formula  space group  system  functional  remark  result
tetragonal Mg2HfIn  P4/mmm  neutral In interstitial, 32-site supercell, all Δμ = 0 relative to the elemental phases  r²SCAN  doubtful  defect formation energy 2.1 eV
(101)-oriented tetragonal Ti4FeRh surface  P4/mmm  11.4 Å thick film  r2SCAN+rVV10  -  D(E) averaged from about 0.2 eV below to about 0.2 eV above E_F 0.842 states/eV per atom